## monoclinic C<sub>4</sub>H<sub>7</sub>BrINTe<sub>2</sub> (Cc, No. 9), -1% [001] uniaxial strain
PBE0-1/3 results
calculated smallest valence-to-conduction band gap at the same k-point: 4.047 eV

## trigonal ScZrTaO<sub>6</sub> (P-31c, No. 163)
DFT-r2SCAN results
volume: 12.2 Å^3/atom

## SrCaPt4Sb4 (P4mm), +4.5% biaxial strain in the (001) plane
DFT-PBEsol results
remark: doubtful
DOS within ~0.2 eV of E<sub>F</sub>: 0.525 states/eV per atom
E<sub>strained</sub> − E<sub>unstrained</sub>: 22.61 meV/atom

## Ta2W7 (P-3m1), on the lattice of V2W7
BEEF-vdW results
DOS within ~0.2 eV of E<sub>F</sub>: 0.340 states/eV per atom